Simulation summary

interstitial Rh in amorphous Y2Si2O7 (+1 charge state, average over supercells) was studied in r2SCAN (remark: not checked against measurements; a learned potential made the glass), where its migration energy barrier to a distance of 10 Å, referenced to the lowest site equals 2.82 eV. an extra Co atom in organosilicate glass (SiCOH) with one methyl group to three Si (charge +1, mean over cells) was studied in r2SCAN (remark: not checked against measurements; the glass is a bond-switching model), where its migration energy barrier to a distance of 10 Å, referenced to the lowest site equals 0.72 eV. Within HSE06 on r2SCAN geometries, one Ti interstitial in FSG (SiOF) with 7% F (0 charge state, average over supercells) (remark: not checked against measurements; the glass is a bond-switching model; charge or spin leaves the guest in some cells; a lower path may be missing) is found to have a migration energy barrier to a distance of 10 Å, referenced to the lowest site of 2.20 eV. interstitial Mo in amorphous Ge2As3Se5 (+1 charge state, average over supercells) was studied in DD-PBE0 on r2SCAN geometries (remark: not checked against measurements; a learned potential made the glass; the guest binds to a flaw of the glass in some cells), where its migration energy barrier to a distance of 10 Å, referenced to the lowest site equals 1.97 eV.